Computed values

[r2SCAN] Ba3La2Gd2O9 (#146): total magnetic moment per atom = 0.00 μB/atom
[r2SCAN+rVV10] LiGaGe (#216): total magnetic moment per atom = 0.00 μB/atom
[r2SCAN] SmPtCu4 (#216) (remark: 4f moments left out): total magnetic moment per atom = 0.00 μB/atom
[r2SCAN] Th2RhC2 (I4/mmm): total magnetic moment per atom = 0.00 μB/atom
[r2SCAN+rVV10] Sillén-type BaBiO2Br: total magnetic moment per atom = 0.00 μB/atom
[r2SCAN+rVV10] montroydite (HgO) (Pnma): total magnetic moment per atom = 0.00 μB/atom
[r2SCAN] BeZnAl6As8 (F-43m): total magnetic moment per atom = 0.00 μB/atom
[r2SCAN] Mg3ZnO4 (Pm-3m): total magnetic moment per atom = 0.00 μB/atom
[r2SCAN] La2ThO5 (#166): total magnetic moment per atom = 0.00 μB/atom
[r2SCAN] YPtSi (#62): total magnetic moment per atom = 0.00 μB/atom
[r2SCAN+rVV10] PbCu2SiS4 (Ama2): total magnetic moment per atom = 0.00 μB/atom
[r2SCAN+rVV10] CeNiBi (P63/mmc): total magnetic moment per atom = 0.34 μB/atom